First-principles data

crystal; case; functional; remark; result
amorphous form of InGaZnO₄; O atom (neighbours Ga at 1.89 Å (which has 4 O), Zn at 2.04 Å (4 O), In at 2.19 Å (5 O), In at 2.36 Å (6 O)), pristine structure from quench run 1; HSE06 ΔSCF on r2SCAN geometries; "not checked against measurements; a learned potential made the glass"; core-level O 1s binding-energy shift (relative to its element's mean in the defect-free film) 0.32 eV
compacted SiO₂ glass; reaction Si-O + H2O → Si-OH + H-O of one molecule with one Si-O bond, for one 1.65 Å Si–O bond chosen for its low-energy transition state, attacked Si coordinated by 4 O, leaving O by 2 Si, Si–O–Si angle 123°; PBE0-D3(BJ) on r2SCAN+rVV10 geometries; "the same calculation in r2SCAN+rVV10 missed its lab check on reaction energies; the glass is a bond-switching model"; reaction energy (from the free gas and the empty glass, negative if favourable) -0.86 eV